## Ta4B3 [Cmcm], nonmagnetic calculation
r2SCAN meta-GGA results
density: 14.63 g/cm³
cohesive energy: 7.96 eV/atom
states at Fermi level: 0.211 per eV per atom

## Al9Ga6PtSc16 [Fm-3m]
r2SCAN meta-GGA results
energy of formation: -0.56 eV per atom